Relaxed structures from a DFT study of P on Ag's site at the 1/2⟨110⟩ edge dislocation in Ag (Fm-3m)

They can include metastable forms and reference structures, such as a clean host or a free molecule. Learned potentials proposed many of the starting structures, and made any amorphous part.

The defect in the dipole's cell (Ag743P), relaxed in PBEsol with the first 502 atoms held:
744
Lattice="44.7243 0 0 0.0742 28.0606 2.4825 0 0 9.93" pbc="T T T"
Ag 2.851 1.278 0.74
Ag 5.831 1.37 0.713
Ag 8.823 1.406 0.7
Ag 11.834 1.407 0.698
Ag 14.84 1.382 0.706
Ag 21.371 8.113 0.733
Ag 38.652 0.923 0.821
Ag 41.619 1.02 0.801
Ag 44.594 1.149 0.772
Ag 2.205 8.219 0.763
Ag 18.615 8.267 0.823
Ag 4.942 8.344 0.886
Ag 15.89 8.344 0.969
Ag 7.666 8.354 1.034
Ag 10.408 8.318 1.119
Ag 13.159 8.323 1.093
Ag 7.291 3.689 1.427
Ag 10.323 3.689 1.405
Ag 13.361 3.683 1.412
Ag 16.388 3.652 1.448
Ag 1.283 3.509 1.516
Ag 19.396 3.549 1.497
Ag 4.277 3.631 1.471
Ag 28.517 10.221 1.529
Ag 31.339 10.193 1.513
Ag 34.165 10.188 1.512
Ag 36.99 10.206 1.524
Ag 39.812 10.262 1.542
Ag 34.188 3.17 1.587
Ag 37.128 3.201 1.586
Ag 40.073 3.27 1.574
Ag 43.03 3.377 1.551
Ag 25.702 10.288 1.553
Ag 22.903 10.407 1.585
Ag 42.62 10.367 1.566
Ag 0.684 10.513 1.605
Ag 20.121 10.562 1.635
Ag 39.712 17.345 1.584
Ag 3.462 10.659 1.667
Ag 6.243 10.733 1.748
Ag 17.342 10.686 1.708
Ag 42.49 17.479 1.653
Ag 0.55 17.631 1.697
Ag 3.353 17.748 1.724
Ag 6.171 17.817 1.743
Ag 14.646 17.824 1.748
Ag 9.02 10.729 1.817
Ag 11.79 10.718 1.832
Ag 14.562 10.723 1.789
Ag 8.997 17.844 1.758
Ag 11.822 17.844 1.761
Ag 8.808 5.973 2.09
Ag 11.844 5.965 2.076
Ag 14.892 5.957 2.115
Ag 17.975 5.896 2.209
Ag 5.738 5.956 2.161
Ag 41.464 5.625 2.344
Ag 23.972 5.651 2.331
Ag 44.409 5.737 2.311
Ag 21.005 5.773 2.288
Ag 2.676 5.865 2.253
Ag 38.246 19.675 2.345
Ag 29.819 5.511 2.363
Ag 32.726 5.492 2.366
Ag 35.631 5.503 2.367
Ag 38.542 5.545 2.361
Ag 35.565 12.558 2.35
Ag 38.371 12.588 2.378
Ag 41.173 12.672 2.41
Ag 43.964 12.809 2.443
Ag 7.437 27.154 2.445
Ag 10.408 27.176 2.444
Ag 13.383 27.163 2.445
Ag 2.026 12.96 2.481
Ag 18.78 12.996 2.5
Ag 4.818 13.067 2.527
Ag 40.976 19.775 2.482
Ag 40.269 26.726 2.541
Ag 43.249 26.849 2.509
Ag 1.503 26.981 2.479
Ag 4.472 27.089 2.455
Ag 16.354 27.112 2.452
Ag 7.614 13.105 2.576
Ag 10.404 13.104 2.605
Ag 13.193 13.098 2.594
Ag 15.985 13.076 2.55
Ag 43.745 19.926 2.555
Ag 1.839 20.052 2.575
Ag 4.688 20.14 2.578
Ag 7.549 20.188 2.581
Ag 10.413 20.203 2.584
Ag 13.275 20.193 2.583
Ag 1.36 1.215 3.238
Ag 4.34 1.331 3.207
Ag 7.325 1.394 3.187
Ag 10.328 1.41 3.181
Ag 13.339 1.399 3.183
Ag 16.335 1.353 3.197
Ag 31.307 7.837 3.17
Ag 34.17 7.833 3.171
Ag 25.595 7.933 3.179
Ag 28.447 7.867 3.174
Ag 37.033 7.854 3.174
Ag 39.893 7.911 3.177
Ag 22.768 8.042 3.195
Ag 42.737 8.008 3.181
Ag 0.821 8.142 3.21
Ag 36.953 14.933 3.188
Ag 39.749 14.986 3.238
Ag 37.169 0.891 3.308
Ag 40.134 0.966 3.295
Ag 43.105 1.082 3.269
Ag 19.987 8.192 3.252
Ag 3.578 8.291 3.299
Ag 42.539 15.107 3.282
Ag 0.601 15.26 3.319
Ag 17.251 8.322 3.375
Ag 6.304 8.363 3.445
Ag 3.395 15.386 3.351
Ag 17.415 15.407 3.36
Ag 6.198 15.457 3.383
Ag 9.004 15.478 3.409
Ag 11.808 15.476 3.415
Ag 14.612 15.46 3.395
Ag 0.195 22.325 3.434
Ag 3.134 22.431 3.405
Ag 6.052 22.502 3.391
Ag 8.961 22.537 3.387
Ag 11.866 22.54 3.388
Ag 14.774 22.515 3.392
Ag 14.527 8.338 3.522
Ag 41.941 22.197 3.485
Ag 9.034 8.334 3.572
Ag 11.785 8.315 3.603
Ag 38.895 22.092 3.571
Ag 5.781 3.67 3.93
Ag 8.806 3.692 3.894
Ag 11.843 3.686 3.887
Ag 14.876 3.675 3.91
Ag 41.549 3.32 4.047
Ag 44.516 3.442 4.017
Ag 2.778 3.575 3.977
Ag 17.894 3.609 3.955
Ag 27.108 10.249 4.022
Ag 29.928 10.204 4.002
Ag 32.752 10.188 3.993
Ag 35.578 10.193 3.999
Ag 38.402 10.228 4.015
Ag 24.3 10.341 4.05
Ag 41.218 10.309 4.035
Ag 38.321 17.31 4.025
Ag 35.658 3.181 4.069
Ag 38.599 3.23 4.064
Ag 44.016 10.436 4.065
Ag 21.511 10.482 4.09
Ag 2.073 10.59 4.115
Ag 41.101 17.405 4.104
Ag 18.733 10.634 4.151
Ag 4.852 10.708 4.189
Ag 15.952 10.715 4.233
Ag 43.88 17.557 4.16
Ag 1.949 17.695 4.195
Ag 4.76 17.789 4.216
Ag 7.584 17.835 4.234
Ag 10.41 17.846 4.244
Ag 13.234 17.837 4.239
Ag 16.056 17.802 4.22
Ag 43.327 24.556 4.23
Ag 1.575 24.684 4.197
Ag 4.529 24.784 4.176
Ag 7.472 24.844 4.168
Ag 10.412 24.866 4.168
Ag 13.353 24.854 4.169
Ag 7.633 10.738 4.27
Ag 10.406 10.721 4.314
Ag 13.175 10.72 4.3
Ag 40.337 24.427 4.273
Ag 16.433 5.937 4.64
Ag 7.278 5.972 4.6
Ag 10.327 5.968 4.559
Ag 13.363 5.963 4.571
Ag 19.499 5.839 4.736
Ag 4.199 5.92 4.693
Ag 28.363 5.532 4.842
Ag 31.273 5.498 4.847
Ag 34.178 5.494 4.849
Ag 37.086 5.52 4.848
Ag 25.441 5.602 4.827
Ag 40.001 5.581 4.837
Ag 22.495 5.708 4.795
Ag 42.932 5.678 4.812
Ag 1.173 5.801 4.769
Ag 34.163 12.555 4.823
Ag 36.968 12.568 4.845
Ag 39.773 12.623 4.877
Ag 42.57 12.736 4.909
Ag 0.633 12.886 4.944
Ag 39.609 19.711 4.902
Ag 2.988 27.04 4.948
Ag 5.954 27.127 4.931
Ag 14.869 27.143 4.93
Ag 8.922 27.17 4.926
Ag 11.896 27.174 4.927
Ag 3.421 13.022 4.986
Ag 17.383 13.045 5.007
Ag 6.216 13.094 5.035
Ag 42.354 19.851 5.01
Ag 38.779 26.68 5.037
Ag 41.759 26.784 5.008
Ag 44.739 26.916 4.976
Ag 9.01 13.107 5.078
Ag 11.798 13.101 5.087
Ag 14.588 13.092 5.058
Ag 0.425 19.994 5.052
Ag 3.261 20.101 5.06
Ag 6.118 20.168 5.062
Ag 8.981 20.199 5.065
Ag 11.844 20.201 5.067
Ag 14.705 20.178 5.064
Ag 44.594 1.149 5.736
Ag 2.851 1.278 5.705
Ag 5.831 1.37 5.678
Ag 8.823 1.406 5.665
Ag 11.834 1.407 5.663
Ag 14.84 1.382 5.671
Ag 29.877 7.848 5.654
Ag 32.739 7.832 5.652
Ag 35.602 7.84 5.655
Ag 27.019 7.895 5.659
Ag 38.464 7.878 5.658
Ag 24.177 7.982 5.667
Ag 41.318 7.954 5.66
Ag 21.371 8.113 5.698
Ag 44.147 8.07 5.673
Ag 2.206 8.219 5.728
Ag 38.352 14.95 5.695
Ag 41.145 15.039 5.744
Ag 38.651 0.923 5.786
Ag 41.619 1.02 5.766
Ag 18.615 8.267 5.788
Ag 43.932 15.184 5.784
Ag 1.997 15.329 5.818
Ag 4.796 15.429 5.849
Ag 4.942 8.344 5.851
Ag 15.89 8.344 5.934
Ag 16.013 15.44 5.86
Ag 7.601 15.472 5.88
Ag 10.407 15.479 5.898
Ag 13.21 15.471 5.89
Ag 43.437 22.262 5.939
Ag 1.668 22.382 5.9
Ag 4.594 22.471 5.879
Ag 7.507 22.523 5.871
Ag 10.414 22.542 5.87
Ag 13.32 22.531 5.872
Ag 7.666 8.354 5.999
Ag 40.428 22.137 6.005
Ag 10.408 8.318 6.084
Ag 13.159 8.323 6.058
Ag 4.277 3.631 6.436
Ag 7.291 3.689 6.392
Ag 10.324 3.689 6.37
Ag 13.361 3.683 6.378
Ag 16.388 3.652 6.413
Ag 40.073 3.27 6.54
Ag 43.03 3.377 6.516
Ag 1.283 3.509 6.481
Ag 19.396 3.549 6.462
Ag 28.517 10.221 6.494
Ag 31.34 10.193 6.478
Ag 34.165 10.188 6.477
Ag 36.99 10.206 6.489
Ag 25.702 10.289 6.518
Ag 39.812 10.262 6.507
Ag 42.62 10.367 6.531
Ag 39.712 17.345 6.549
Ag 34.188 3.17 6.552
Ag 37.128 3.201 6.55
Ag 22.903 10.407 6.55
Ag 0.684 10.512 6.57
Ag 20.121 10.562 6.6
Ag 3.462 10.659 6.632
Ag 42.49 17.479 6.618
Ag 8.942 24.859 6.65
Ag 6.243 10.733 6.713
Ag 17.343 10.687 6.673
Ag 0.55 17.631 6.662
Ag 3.353 17.748 6.689
Ag 6.171 17.817 6.708
Ag 8.997 17.844 6.723
Ag 11.822 17.844 6.725
Ag 14.646 17.824 6.713
Ag 41.834 24.489 6.733
Ag 0.092 24.622 6.695
Ag 3.054 24.738 6.667
Ag 6.001 24.819 6.653
Ag 14.825 24.834 6.654
Ag 11.883 24.864 6.651
Ag 9.02 10.73 6.781
Ag 11.79 10.718 6.797
Ag 14.563 10.723 6.754
Ag 38.835 24.379 6.779
Ag 11.843 5.965 7.041
Ag 5.738 5.956 7.126
Ag 8.807 5.973 7.055
Ag 14.893 5.957 7.08
Ag 2.676 5.865 7.218
Ag 17.974 5.896 7.174
Ag 29.819 5.511 7.328
Ag 32.726 5.492 7.331
Ag 35.631 5.503 7.332
Ag 38.542 5.546 7.326
Ag 41.464 5.625 7.309
Ag 23.972 5.651 7.296
Ag 44.409 5.737 7.276
Ag 21.005 5.773 7.252
Ag 35.565 12.558 7.314
Ag 38.371 12.589 7.343
Ag 38.246 19.675 7.31
Ag 41.173 12.673 7.375
Ag 43.964 12.809 7.408
Ag 2.026 12.96 7.446
Ag 40.976 19.775 7.447
Ag 1.503 26.981 7.444
Ag 4.472 27.089 7.42
Ag 16.354 27.112 7.416
Ag 7.437 27.154 7.41
Ag 10.408 27.176 7.409
Ag 13.383 27.163 7.411
Ag 18.78 12.996 7.465
Ag 4.818 13.067 7.492
Ag 7.614 13.105 7.541
Ag 15.985 13.076 7.515
Ag 43.745 19.926 7.52
Ag 1.839 20.052 7.54
Ag 4.688 20.14 7.543
Ag 7.549 20.188 7.546
Ag 10.413 20.203 7.549
Ag 13.275 20.193 7.548
Ag 40.269 26.726 7.506
Ag 43.249 26.849 7.474
Ag 10.404 13.104 7.57
Ag 13.192 13.098 7.559
Ag 10.327 1.41 8.146
Ag 13.339 1.398 8.148
Ag 31.307 7.837 8.135
Ag 34.17 7.833 8.136
Ag 25.595 7.933 8.144
Ag 28.447 7.867 8.139
Ag 37.033 7.854 8.139
Ag 39.893 7.911 8.141
Ag 42.737 8.008 8.146
Ag 43.105 1.082 8.234
Ag 1.36 1.215 8.203
Ag 4.34 1.331 8.172
Ag 7.325 1.394 8.152
Ag 16.335 1.353 8.162
Ag 22.768 8.043 8.16
Ag 0.821 8.142 8.175
Ag 19.987 8.192 8.217
Ag 36.954 14.932 8.153
Ag 39.749 14.986 8.203
Ag 42.539 15.107 8.247
Ag 37.169 0.891 8.273
Ag 40.134 0.966 8.26
Ag 3.578 8.291 8.264
Ag 17.251 8.322 8.34
Ag 0.601 15.26 8.284
Ag 3.395 15.386 8.316
Ag 17.414 15.407 8.325
Ag 6.198 15.457 8.348
Ag 6.304 8.363 8.41
Ag 9.004 15.478 8.374
Ag 11.808 15.476 8.38
Ag 14.612 15.46 8.36
Ag 41.941 22.198 8.45
Ag 0.196 22.325 8.399
Ag 3.134 22.43 8.37
Ag 6.052 22.502 8.356
Ag 8.961 22.537 8.352
Ag 11.866 22.54 8.353
Ag 14.774 22.515 8.357
Ag 9.034 8.333 8.537
Ag 14.527 8.338 8.487
Ag 38.895 22.092 8.536
Ag 11.785 8.315 8.568
Ag 2.778 3.575 8.942
Ag 17.894 3.609 8.92
Ag 5.782 3.67 8.895
Ag 8.805 3.692 8.86
Ag 11.843 3.686 8.852
Ag 14.877 3.675 8.874
Ag 35.658 3.181 9.034
Ag 38.599 3.23 9.029
Ag 41.55 3.319 9.012
Ag 44.516 3.442 8.982
Ag 27.108 10.249 8.987
Ag 29.928 10.204 8.967
Ag 32.752 10.188 8.958
Ag 35.578 10.193 8.964
Ag 38.402 10.228 8.98
Ag 24.3 10.341 9.015
Ag 41.218 10.309 9
Ag 44.016 10.436 9.03
Ag 38.321 17.309 8.989
Ag 21.51 10.483 9.055
Ag 2.073 10.59 9.08
Ag 18.732 10.634 9.116
Ag 41.101 17.405 9.068
Ag 43.88 17.557 9.124
Ag 4.529 24.783 9.141
Ag 7.472 24.844 9.133
Ag 10.413 24.866 9.133
Ag 13.353 24.854 9.134
Ag 4.852 10.708 9.154
Ag 7.633 10.737 9.235
Ag 15.952 10.715 9.198
Ag 1.949 17.695 9.159
Ag 4.761 17.789 9.18
Ag 7.584 17.835 9.198
Ag 10.41 17.847 9.208
Ag 13.234 17.837 9.203
Ag 16.056 17.802 9.184
Ag 40.337 24.427 9.238
Ag 43.327 24.556 9.195
Ag 1.575 24.684 9.162
Ag 10.405 10.721 9.279
Ag 13.175 10.721 9.265
Ag 10.328 5.968 9.524
Ag 13.363 5.963 9.535
Ag 16.434 5.937 9.606
Ag 7.278 5.973 9.566
Ag 1.173 5.801 9.734
Ag 19.5 5.839 9.701
Ag 4.199 5.92 9.658
Ag 28.363 5.532 9.807
Ag 31.273 5.498 9.812
Ag 34.178 5.494 9.814
Ag 37.086 5.52 9.813
Ag 25.441 5.602 9.792
Ag 40.001 5.581 9.802
Ag 22.495 5.708 9.76
Ag 42.932 5.678 9.777
Ag 34.163 12.555 9.788
Ag 36.968 12.568 9.81
Ag 39.773 12.623 9.842
Ag 42.57 12.736 9.874
Ag 0.633 12.886 9.909
Ag 39.609 19.711 9.866
Ag 44.739 26.916 9.94
Ag 2.988 27.04 9.912
Ag 5.954 27.127 9.895
Ag 14.869 27.143 9.894
Ag 8.921 27.17 9.89
Ag 11.896 27.174 9.892
Ag 3.421 13.022 9.951
Ag 17.383 13.045 9.972
Ag 6.216 13.094 10
Ag 9.01 13.106 10.043
Ag 14.588 13.092 10.023
Ag 42.354 19.851 9.974
Ag 0.425 19.994 10.016
Ag 3.261 20.101 10.024
Ag 6.118 20.168 10.026
Ag 8.981 20.199 10.029
Ag 11.844 20.201 10.031
Ag 14.705 20.178 10.028
Ag 38.779 26.68 10.001
Ag 41.759 26.784 9.972
Ag 11.798 13.101 10.052
Ag 29.877 7.848 10.619
Ag 32.739 7.832 10.617
Ag 35.602 7.84 10.62
Ag 27.019 7.895 10.624
Ag 38.464 7.878 10.623
Ag 24.177 7.982 10.632
Ag 41.318 7.954 10.625
Ag 44.147 8.07 10.638
Ag 38.352 14.95 10.66
Ag 41.145 15.039 10.708
Ag 43.932 15.184 10.748
Ag 1.997 15.329 10.782
Ag 4.796 15.429 10.813
Ag 16.014 15.439 10.824
Ag 7.601 15.472 10.844
Ag 4.595 22.471 10.843
Ag 7.507 22.523 10.835
Ag 10.414 22.542 10.834
Ag 13.32 22.531 10.836
Ag 10.406 15.479 10.862
Ag 13.21 15.471 10.854
Ag 43.437 22.262 10.903
Ag 1.668 22.382 10.864
Ag 40.428 22.137 10.969
Ag 3.054 24.739 11.631
Ag 6.002 24.819 11.617
Ag 14.825 24.834 11.618
Ag 8.943 24.859 11.614
Ag 11.883 24.864 11.615
Ag 38.835 24.379 11.743
Ag 41.834 24.489 11.697
Ag 0.092 24.622 11.659
Ag 17.83 1.309 0.727
Ag 26.767 0.939 0.815
Ag 29.734 0.879 0.825
Ag 32.716 0.862 0.832
Ag 35.687 0.871 0.829
Ag 23.8 1.044 0.793
Ag 20.815 1.185 0.762
Ag 22.387 3.409 1.54
Ag 28.302 3.213 1.582
Ag 31.245 3.174 1.586
Ag 25.353 3.292 1.568
Ag 25.834 17.397 1.584
Ag 23.044 17.494 1.643
Ag 20.264 17.661 1.692
Ag 17.462 17.768 1.724
Ag 30.013 19.707 2.206
Ag 32.768 19.716 2.151
Ag 35.518 19.688 2.207
Ag 32.761 12.555 2.338
Ag 26.904 5.56 2.354
Ag 27.154 12.617 2.383
Ag 29.955 12.573 2.352
Ag 24.359 12.709 2.42
Ag 27.261 19.819 2.369
Ag 21.57 12.851 2.458
Ag 24.52 19.767 2.456
Ag 21.78 19.955 2.545
Ag 25.294 26.737 2.534
Ag 22.309 26.88 2.5
Ag 19.329 27.015 2.47
Ag 18.975 20.08 2.57
Ag 16.132 20.156 2.577
Ag 31.288 26.639 2.578
Ag 34.294 26.627 2.577
Ag 37.289 26.649 2.565
Ag 28.277 26.654 2.56
Ag 19.323 1.251 3.225
Ag 31.372 14.932 3.153
Ag 34.161 14.927 3.152
Ag 25.789 15.024 3.241
Ag 28.578 14.961 3.189
Ag 28.248 0.901 3.303
Ag 31.216 0.858 3.306
Ag 34.202 0.862 3.312
Ag 25.287 0.985 3.287
Ag 22.316 1.107 3.257
Ag 23.001 15.143 3.288
Ag 20.211 15.294 3.322
Ag 20.627 22.359 3.43
Ag 17.693 22.457 3.404
Ag 23.578 22.207 3.474
Ag 29.79 22.06 3.675
Ag 32.785 22.067 3.682
Ag 35.819 22.057 3.654
P 26.82 22.186 3.682
Ag 30.002 17.304 3.949
Ag 32.772 17.312 3.922
Ag 23.874 3.346 4.038
Ag 20.896 3.477 4
Ag 35.542 17.297 3.951
Ag 27.216 17.362 4.017
Ag 26.829 3.247 4.061
Ag 29.774 3.189 4.066
Ag 32.715 3.166 4.067
Ag 24.445 17.448 4.104
Ag 21.659 17.587 4.155
Ag 18.867 17.722 4.191
Ag 25.239 24.392 4.237
Ag 22.234 24.583 4.223
Ag 19.255 24.717 4.189
Ag 16.299 24.805 4.175
Ag 28.236 24.332 4.303
Ag 34.306 24.344 4.35
Ag 37.33 24.35 4.32
Ag 31.279 24.353 4.352
Ag 31.403 19.713 4.649
Ag 34.151 19.706 4.649
Ag 28.555 12.587 4.848
Ag 31.358 12.56 4.825
Ag 28.68 19.655 4.763
Ag 36.886 19.671 4.754
Ag 25.755 12.654 4.885
Ag 22.964 12.776 4.922
Ag 25.941 19.809 4.859
Ag 17.841 27.07 4.942
Ag 20.175 12.928 4.96
Ag 23.183 19.874 5.001
Ag 20.391 20.024 5.047
Ag 29.762 26.625 5.043
Ag 26.783 26.679 5.024
Ag 23.821 26.79 4.992
Ag 20.822 26.949 4.967
Ag 17.557 20.124 5.057
Ag 32.79 26.629 5.061
Ag 35.795 26.632 5.055
Ag 32.767 14.93 5.631
Ag 35.556 14.927 5.649
Ag 20.817 1.185 5.723
Ag 17.829 1.309 5.692
Ag 29.977 14.938 5.651
Ag 27.184 14.983 5.692
Ag 24.394 15.079 5.747
Ag 26.77 0.941 5.786
Ag 29.738 0.883 5.79
Ag 32.713 0.859 5.792
Ag 35.687 0.872 5.793
Ag 23.799 1.05 5.759
Ag 21.605 15.22 5.788
Ag 18.814 15.359 5.823
Ag 22.126 22.294 5.94
Ag 19.163 22.412 5.898
Ag 16.233 22.491 5.878
Ag 25.145 22.177 6.004
Ag 28.22 22.073 6.105
Ag 37.356 22.065 6.1
Ag 31.274 22.068 6.171
Ag 34.299 22.06 6.158
Ag 31.384 17.314 6.413
Ag 34.155 17.308 6.412
Ag 28.303 3.214 6.548
Ag 31.246 3.175 6.55
Ag 25.354 3.293 6.534
Ag 22.387 3.411 6.504
Ag 28.61 17.312 6.468
Ag 36.93 17.295 6.467
Ag 25.832 17.396 6.532
Ag 23.051 17.509 6.616
Ag 20.266 17.663 6.657
Ag 17.463 17.768 6.688
Ag 23.736 24.518 6.722
Ag 20.74 24.655 6.684
Ag 17.775 24.766 6.663
Ag 32.791 24.348 6.835
Ag 35.82 24.341 6.821
Ag 26.737 24.41 6.796
Ag 29.751 24.354 6.818
Ag 32.774 19.714 7.119
Ag 30.023 19.706 7.179
Ag 35.521 19.688 7.174
Ag 26.905 5.562 7.319
Ag 27.155 12.615 7.348
Ag 29.957 12.569 7.318
Ag 32.76 12.556 7.304
Ag 27.291 19.702 7.299
Ag 24.359 12.709 7.386
Ag 21.568 12.85 7.422
Ag 24.567 19.808 7.426
Ag 19.329 27.014 7.434
Ag 21.796 19.957 7.512
Ag 18.978 20.08 7.534
Ag 16.132 20.155 7.543
Ag 31.28 26.632 7.535
Ag 34.294 26.626 7.541
Ag 37.29 26.649 7.53
Ag 28.283 26.669 7.525
Ag 25.297 26.753 7.502
Ag 22.314 26.88 7.461
Ag 31.37 14.936 8.121
Ag 34.16 14.927 8.118
Ag 22.308 1.115 8.226
Ag 19.322 1.252 8.19
Ag 25.789 15.022 8.2
Ag 28.58 14.953 8.154
Ag 28.253 0.905 8.273
Ag 31.227 0.869 8.276
Ag 34.202 0.861 8.276
Ag 25.284 0.988 8.257
Ag 22.999 15.139 8.25
Ag 20.21 15.296 8.287
Ag 23.632 22.23 8.446
Ag 20.636 22.355 8.395
Ag 17.693 22.455 8.367
Ag 26.682 22.117 8.558
Ag 29.736 22.079 8.624
Ag 32.785 22.065 8.649
Ag 35.823 22.058 8.619
Ag 29.993 17.319 8.92
Ag 32.767 17.313 8.889
Ag 35.54 17.298 8.915
Ag 26.83 3.249 9.024
Ag 29.775 3.191 9.031
Ag 32.718 3.17 9.035
Ag 23.873 3.348 9.003
Ag 20.894 3.479 8.968
Ag 27.219 17.339 8.984
Ag 24.441 17.434 9.06
Ag 21.66 17.589 9.12
Ag 16.297 24.805 9.139
Ag 18.865 17.721 9.155
Ag 25.227 24.449 9.241
Ag 22.227 24.587 9.179
Ag 19.254 24.714 9.154
Ag 34.305 24.342 9.314
Ag 28.246 24.378 9.289
Ag 31.275 24.351 9.306
Ag 37.331 24.351 9.284
Ag 31.39 19.716 9.615
Ag 34.146 19.706 9.615
Ag 28.644 19.71 9.723
Ag 36.885 19.671 9.718
Ag 28.555 12.59 9.815
Ag 31.356 12.564 9.792
Ag 25.757 12.657 9.849
Ag 22.965 12.774 9.887
Ag 20.174 12.926 9.925
Ag 25.924 19.734 9.858
Ag 20.818 26.95 9.93
Ag 17.841 27.069 9.906
Ag 23.182 19.88 9.956
Ag 20.388 20.022 10.007
Ag 17.557 20.123 10.021
Ag 32.789 26.627 10.023
Ag 35.794 26.632 10.02
Ag 26.787 26.697 10.002
Ag 29.784 26.65 10.015
Ag 23.801 26.812 9.964
Ag 32.764 14.931 10.596
Ag 35.556 14.926 10.614
Ag 29.971 14.954 10.619
Ag 27.185 14.99 10.663
Ag 24.397 15.077 10.711
Ag 21.605 15.213 10.75
Ag 18.814 15.358 10.788
Ag 16.233 22.49 10.843
Ag 22.119 22.291 10.893
Ag 19.16 22.41 10.86
Ag 25.136 22.153 10.994
Ag 28.234 22.117 11.092
Ag 31.271 22.071 11.121
Ag 34.299 22.061 11.121
Ag 37.355 22.064 11.066
Ag 31.38 17.316 11.378
Ag 34.153 17.306 11.377
Ag 36.93 17.295 11.431
Ag 28.595 17.357 11.439
Ag 20.736 24.655 11.649
Ag 17.772 24.766 11.627
Ag 26.722 24.387 11.735
Ag 23.713 24.511 11.683
Ag 32.792 24.349 11.799
Ag 35.82 24.341 11.786
Ag 29.781 24.37 11.78
